Calculated properties

compound & symmetry & case & theory & remark & result \\
\hline
amorphous oxide of In and Ga in the atomic ratio 1:2 & - & O atom (bonded to 1 In and 2 Ga; 3.28 Å from the defect) at interstitial H (charge +1; as a hydroxyl; nearest metals Ga at 2.3 Å, Ga at 2.5 Å, Ga at 2.6 Å, In at 2.8 Å and In at 2.9 Å) & LAK on r2SCAN geometries & such values missed their lab check; a learned potential made the glass & ¹⁷O QCC (C_Q) 4.42 MHz \\
m-phase HfO2 (P21/c) containing scandium at 6.25% and phosphorus at 6.25% of all cations & - & 0 GPa, Hf28Sc2P2O64 quasirandom supercell, single configuration & DFT-LDA & not checked against measurements & mean optical dielectric constant 4.81 \\
zinc-blende silicon carbide & - & Mg at the Si position (Mg_Si), spin-3/2 defect in the +1 charge state, nearly tetrahedral (Td) symmetry, 3C host & r2SCAN on HSE06 geometries & such values missed their lab check; not corrected for spin contamination; values under 150 MHz may be the supercell's & spin-spin contribution to the zero-field splitting D 0.00 MHz; absolute value of the rhombic ZFS parameter E (spin-spin part) 0.00 MHz \\
layered hexagonal ZnO doped with 16.7 cat% Mn, held flat & - & 0 GPa, Zn40Mn8O48 quasirandom supercell, single configuration & GGA-PBEsol & not checked against measurements; a structure has almost no gap, so the k-mesh may be too coarse; sensitive to the k-mesh or electronic state & energy relative to the wurtzite-type (B4) structure 105.1 meV per formula unit \\
amorphous 2:1:3 indium-gallium-zinc oxide & - & Ga atom (bonded to 5 O; 3.69 Å from the defect) at interstitial H (charge +1; as a hydroxyl; nearest metals Zn at 2.4 Å, Zn at 2.5 Å, In at 2.5 Å, Ga at 2.7 Å and In at 2.7 Å) & r²SCAN & such values missed their lab check; a learned potential made the glass; includes a lasting rearrangement of the glass & C_Q(⁷¹Ga) -12.6 MHz; quadrupolar asymmetry parameter ηQ 0.87 \\
the reaction Al(CH3)3* → Al(CH3)2* + CH3* on Al-terminated RuAl(100) precovered with 1.9 chd per nm² & - & 1.61 nm² cell, chd: 1,3-cyclohexadiene & rev-vdW-DF2 & this method missed its lab check on clean surfaces' barriers & energy barrier for the surface reaction from the adsorbed initial state 0.87 eV; transition-state energy relative to the gas-phase reactant -0.66 eV \\
polar Pca2_1 ZrO2(001) slab between the (110) faces of two tungsten electrodes shorted together & - & 8 cation planes thick, bcc W strained to fit the film, abrupt single-domain model, polarization counted from cubic fluorite, with 1/2 H added for each outermost cation at its top interface, polarized away from the top interface, at the interface that the polarization points toward & r2SCAN+rVV10 & not checked against measurements & surface density of contacts between the film's O and the electrode's W 8.8 per nm²; shortest contact distance between film O and electrode W atoms 2.01 Å; average contact length d_avg from oxygen in the film to tungsten in the electrode 2.08 Å; surface density of contacts between the film's Zr and the electrode's W 28.8 per nm²; shortest contact distance between film Zr and electrode W atoms 2.84 Å; average contact length d_avg from zirconium in the film to tungsten in the electrode 3.26 Å \\
α-cristobalite SiO2(101) with a single-silanol density of 4.9 nm⁻² & - & band of the rock of NH2 bonded to Hf (one mode per cell) at the reacting site after the step O-HfCl3* + NH3 → O-HfCl2(NH2)* + HCl (earlier: HfCl4 binds at O-H and loses Cl as HCl), supercell cross-section 1.6 nm² & rev-vdW-DF2 & not checked against measurements; the product may have lower forms & infrared band strength per cell for out-of-plane polarisation 0.2 km/mol \\
RuTi & Pm-3m & Ca migration by the vacancy mechanism, starting from Ca on Ru's site and a vacancy of Ru, whose lowest pair has Ca moved to Ti's site & r²SCAN & this method missed its lab check; a structure wasn't relaxed in its final electronic state; may not be converged with the cell's size; an upper bound & diffusion activation energy at constant vacancy concentration 3.93 eV \\
HF/H3PO4 attack on the Si–O bond of Si(NH2)3–OSiH3 (SiON cluster model) in water & - & 3 more waters included explicitly, 1 mol dm⁻³ etchant with its components already associated, proceeds associatively & r2SCAN-D4/SMD//B3LYP-D4 & this method missed its lab check; the change with temperature is unreliable; probably overstates the barrier, as another protonated group would leave first; a deeper minimum may come first, from which it would be higher & log10 of the per-bond transition state theory rate in s⁻¹ at 80 °C with 1 M preformed etchant complex -1.5; log10 of the per-bond transition state theory rate in s⁻¹ at 160 °C with 1 M preformed etchant complex 1.2 \\
W substituting for Al at the coincidence interface of Al-terminated θ-CuAl2(001) with Ta-terminated WC-type TaN(0001) & - & substituting on the most compressed Al site, one solute atom per 1.08 nm², matched at 3:15 surface cells, rotated by 15°, TaN strained by 0.1% and -3.7% & r²SCAN & not checked against measurements; an idealized interface, with no sites tried inside the TaN & solute segregation energy, referenced to a substitutional site in bulk CuAl2 (negative values favour segregation) -0.54 eV \\
α-Al2O3 & R-3c & La on Al's site next to interstitial Cu, charge 0, spin 1/2, about C1 symmetry, nucleus: La with 9 O at 2.15 to 2.95 Å, part of the defect, 2.78 Å from the atom with the most spin & PBEsol on HSE06 geometries & this charge is never the stable one & net spin within the atom's Voronoi cell 0.091 electrons \\
elementary step H2O2* → OOH* + H* on Ir(111) precovered with 1.9 cyclopentadienyl groups per nm² & - & cell cross-section 1.61 nm^2 & harmonic transition-state theory on r2SCAN+rVV10//rev-vdW-DF2 & the same calculation in rev-vdW-DF2 missed its lab check on clean surfaces' barriers; the layer has a lower arrangement that the search missed & log10 of the rate constant of the forward reaction in s⁻¹ at 200 °C 9.1; log10 of the rate constant of the forward reaction in s⁻¹ at 300 °C 9.7; log10 of the rate constant of the forward reaction in s⁻¹ at 400 °C 10.1 \\
MFM capacitor at V = 0 (film: Pca21 Hf0.5Zr0.5O2 (001), both electrodes: TiN (111) with Ti termination) & - & 8 cation planes thick, ordered alloy, rock-salt TiN strained to fit the film, single domain, polarization counted from cubic fluorite, with Ga in place of all the outermost cations and 1/2 O removed for each outermost cation at its top interface & PBEsol on r2SCAN+rVV10 geometries & not checked against measurements; an interface reacted & difference in average electron barrier height of the two interfaces (polarization up minus down) 0.02 eV; areal energy difference ΔE/A (polarised up minus polarised down) -0.76 J/m² \\
amorphous oxide of Ga and Zn in the atomic ratio 1:2 & - & O atom (neighbours Ga at 1.84 Å (which has 4 O), Zn at 1.92 Å (3 O), Zn at 1.93 Å (4 O); 2.74 Å from the defect) at an O vacancy with one H 2.1 Å away (charge 0; as H on metal; the missing O was bonded to 1 Ga and 3 Zn; the metals nearest to the vacant site are Ga at 1.7 Å, Zn at 2.1 Å, Zn at 2.4 Å, Zn at 2.4 Å and Zn at 3.3 Å) & HSE06 on r2SCAN geometries & a learned potential made the glass; it may ionize in a larger cell; this form is never the stable one in HSE06 & s-projected atomic spin population (PAW sphere) 0.013 electrons; atomic p spin population (PAW sphere) 0.041 electrons \\
the reaction Al(CH3)3I* → Al(CH3)2I* + CH3* on Mo(111) & - & - & RPBE//rev-vdW-DF2 & this method puts whole depositions too far uphill & ΔE_rxn (species adsorbed separately) -1.48 eV \\
aluminum arsenide & - & Al on the As site (Al_As), total spin moment of 0 μB in the +4 charge state and 1 μB in the +3 charge state & DD-r2SCAN & one charge is never the lowest (negative U) & (4+/3+) thermodynamic transition level above the valence band edge 0.25 eV; (4+/3+) thermodynamic transition level below the conduction band edge 2.10 eV \\
orthorhombic rhodium silicide & Pnma, No. 62 & substrate-free layer, 1.28 nm thick, parallel to the (001) plane, slab of 16 atomic layers cleaved to leave Si 0.93 Å above the underlying Rh plane on each face & PBEsol on rescaled r2SCAN geometries & - & electronic density of states at the Fermi energy, N(EF) 0.429 states/(eV atom) \\
(V_N + 2H) defect near the interface of Si3N4 on the polar surfaces of GaN & - & in the GaN, 1.4 Å away from interface 1 with Si3N4, gallium face (0001) & HSE & one site in one model; one charge is only metastable; its depth differs with its charge; this method missed its lab check & (+1/0) charge transition level above the VBM of GaN 3.53 eV; (+1/-1) charge transition level above the VBM of GaN 3.44 eV; (0/-1) charge transition level above the VBM of GaN 3.35 eV \\
amorphous In-Ga-Zn oxide (In:Ga:Zn = 1:3:6) & - & O atom (bonded to 1 Ga and 3 Zn; 2.78 Å from the defect) at interstitial H (charge -1; as H on metal; nearest metals Zn at 1.7 Å, Zn at 1.8 Å, Zn at 1.9 Å, Zn at 2.4 Å and Ga at 3.1 Å) & LAK on r2SCAN geometries & such values missed their lab check; a learned potential made the glass; usually not the lowest form at this charge; includes a lasting rearrangement of the glass & ¹⁷O QCC (C_Q) -2.97 MHz \\
a shorted capacitor of wurtzite Al0.67Sc0.33N (0001) between Pt(111) electrodes & - & 8 cation planes thick, ordered alloy with zigzag chains of the rarer cation, fcc Pt strained to fit the film, single domain, with 1/3 O added for each outermost cation at its top interface, polarized away from the top interface & r2SCAN+rVV10 & not checked against measurements & mean cation–anion relative polar displacement along the plane normal in the bulk 0.50 Å \\
amorphous In-Ga oxide (In:Ga = 2:1) & - & O atom (bonded to 2 In and 1 Ga; 2.81 Å from the defect) at an O vacancy holding two H (charge 0; as two H on metals; the missing O was bonded to 2 In and 2 Ga; nearest metals In at 1.9 Å, Ga at 2.1 Å, In at 2.1 Å, Ga at 2.9 Å and Ga at 3.4 Å) & HSE06 on r2SCAN geometries & such values missed their lab check; a learned potential made the glass; includes a lasting rearrangement of the glass & ¹⁷O QCC (C_Q) 5.04 MHz \\
vacancy on an N site with O incorporated, near the interface of SiO2 on Si3N4 & - & distance from interface 1 into the amorphous Si3N4: 1.8 Å & r²SCAN & one site in one model; shallow levels aren't counted & thermodynamically stable charge state with EF at the valence band maximum of amorphous Si3N4 1 e; thermodynamically stable charge state for EF at the a-Si3N4 CBM -1 e \\
single SiS sheet adopting the SnS crystal structure & - & in a form with the cell's two metals shifted opposite ways, on the polar form's lattice & r²SCAN & not checked against measurements; the gap closes away from the polar form, so it's sensitive to the k-mesh; the gap closes, so it's sensitive to the k-mesh & relative energy E_rel with the polar configuration as reference 349.71 meV per 4-atom cell \\